| Crystal | Symmetry | Theory | Density [g/cm³] | Mean distance to the nearest neighbour [Å] | Lattice constant a [Å] | Lattice constant c [Å] | Mean distance from the Ta site to its 14 nearest neighbours [Å] |
|---|---|---|---|---|---|---|---|
| TaNbMoAl | P4mm | r2SCAN meta-GGA | 9.815 | 2.788 | 3.330 | 6.053 | 2.982 |